DFT results

O-adsorbed Cu(110) (θ = 22.3 O/nm², initially adsorbate-free surface), 0.72 nm² cell
functional: r2SCAN+rVV10
remark: a rebuilt layer, which a real surface needn't reach; r2SCAN+rVV10's magnetism here may be an artefact; this method missed its lab check on level shifts
work function: 5.38 eV
work function shift with respect to the unmodified surface: 0.84 eV

adsorbate-free Mo (110) facet, F atom (bonded to C, and to Mo of the surface; F-C 1.54 Å, F-surface Mo 2.28 Å) of intact adsorbed hexafluorobutadiene, coverage 0.89 per nm²
functional: r2SCAN ΔSCF on r2SCAN+rVV10 geometries
remark: its lab check passed, but had no case like this; at best metastable, as a reacted form is lower
F 1s BE (vs. E$_F$, one-point calibration to experiment): 684.81 eV

gas-phase ion-pair formation e⁻ + Pt(PMe3) → Pt⁻ + PMe3⁺ + e⁻
functional: B2GP-PLYP-D3(BJ)//ωB97X-D3(BJ)
remark: not checked against measurements; includes a large, rough spin-orbit shift
thermochemical reaction threshold ΔE(0 K): 9.19 eV

zinc-blende AlP in F-43m, H on P's site, neutral, H relaxed off the site, like an interstitial beside a vacancy, 1e20 defects/cm³
functional: PBEsol (partly with r2SCAN force constants) + T-matrix and Boltzmann transport
remark: the same calculation in r2SCAN missed its lab check
average inverse relaxation time for phonon-defect scattering at 1 THz (mass term only): 0.048 ns⁻¹
average inverse relaxation time for phonon-defect scattering at 1.5 THz (mass term only): 0.25 ns⁻¹
average inverse relaxation time for phonon-defect scattering at 2 THz (mass term only): 0.83 ns⁻¹
average inverse relaxation time for phonon-defect scattering at 3 THz (mass term only): 5.8 ns⁻¹
average inverse relaxation time for phonon-defect scattering at 4 THz (mass term only): 23 ns⁻¹
average inverse relaxation time for phonon-defect scattering at 6 THz (mass term only): 86 ns⁻¹

Ti substituting for one Ir atom 0.7 Å beneath the stepped Ir(211) surface
functional: BEEF-vdW on rescaled rev-vdW-DF2 geometries
remark: the same calculation in rev-vdW-DF2 missed its lab check on pure metals
substitution energy of Ti for Ir relative to bulk Ti and bulk Ir: -2.56 eV
energy change on moving the impurity to this site from an equivalent site 4.6 Å below the surface: -0.13 eV

non-crystalline In–Ga–Zn oxide with [In]:[Ga]:[Zn] = 3:2:1, O atom (bonded to 2 In and 1 Zn; 2.77 Å from the defect) at interstitial H (charge -1; as H on metal; nearest metals In at 1.7 Å, In at 2.0 Å, Ga at 2.6 Å, Ga at 2.7 Å and Ga at 3.5 Å)
functional: r2SCAN meta-GGA
remark: not checked against measurements; a learned potential made the glass; usually not the lowest form at this charge; without the cell's charged background, about 0.2 eV higher per unit of positive charge; with the core hole its sign may differ
O 1s binding energy shift without final-state effects, relative to the O average in the defect-free film: -0.71 eV
initial-state contribution to the O 1s binding energy shift, referenced to the same atom with no defect present: -0.34 eV

process SiF$_2$(GeH$_3$)$_2$ + H$_2$O$_2$ → SiF$_2$(GeH$_3$)(OGeH$_3$) + H$_2$O in the aqueous phase, undissociated molecules at 1 mol/L in pure water, no explicit solvent
functional: LC-ωPBE-D3(BJ)/SMD//B3LYP-D4
remark: checked against only a few measurements
Δ$_r$G(25 °C): -469.8 kJ/mol

rutile TiO2 in P42/mnm, P on O's site, with the pure elements as reservoirs
functional: r2SCAN with HSE06 band edges
remark: an unsure finite-size correction; not checked against measurements
formation energy for E$_F$ in the middle of the band gap: -2.48 eV
preferred defect charge q with the electron chemical potential at mid-gap: 7 e

the aqueous cleavage of the Y-O bond of YCl2(H2O)-OY(OH)2(H2O) (a cluster model of Y2O3) by acid hydrolysis with H3O⁺, 3 further explicit waters, etchant at 1 mol/L, hydrolysis
functional: PBE0-D3(BJ)/SMD//B3LYP-D4
remark: this method missed its lab check; includes the metal's uptake of water; the metal may hold too few waters; forms with a further bridge, which can be much lower, were left out
free energy of the pre-reaction complex with respect to the isolated reactants at 25 °C: -135.7 kJ/mol
Gibbs free energy of activation for Y–O bond cleavage at 25 °C relative to the separated reactants: -85.9 kJ/mol
free energy of the product complex with respect to the isolated reactants at 25 °C: -90.1 kJ/mol

pseudomorphic Ta on Al(100), 2 monolayers
functional: r2SCAN+rVV10
work function: 5.07 eV
d$_{min}$(first layer–Al_sub): 2.86 Å
size of the outermost atomic layer's Hirshfeld spin moment, per atom: 0.00 μ_B
top-layer ε$_d$ relative to E$_F$: 1.06 eV

amorphous Ga-Zn oxide (Ga:Zn = 5:1), O atom (neighbours Ga at 1.87 Å (which has 5 O), Zn at 1.87 Å (4 O), Ga at 1.88 Å (3 O); 3.17 Å from the defect) at an O vacancy (charge +1; the missing O was bonded to 3 Ga; nearest metals Ga at 2.0 Å, Ga at 2.4 Å, Ga at 2.5 Å, Ga at 3.1 Å and Zn at 3.5 Å)
functional: r2SCAN meta-GGA
remark: a learned potential made the glass; this form is never the stable one in HSE06
s-orbital spin population in the atom's PAW sphere: 0.007 electrons
n$_p$↑ − n$_p$↓ within the atomic PAW sphere: 0.067 electrons

clean NiSi(010) surface (indexed in Pnma with b as the shortest axis), Cl atom (bonded to Si of the surface; Cl-surface Si 2.18 Å) of reacted GeCl4 (split into Cl3Ge (on Ni and Si) and Cl (on Si)), coverage 0.89 per nm²
functional: r2SCAN ΔSCF on r2SCAN+rVV10 geometries
remark: its lab check passed, but had no case like this; the thin slab distorts; the surface is metastable, as it has a lower form; other products may be lower
Cl 2p3/2 BE (vs. E$_F$, one-point calibration to experiment): 199.06 eV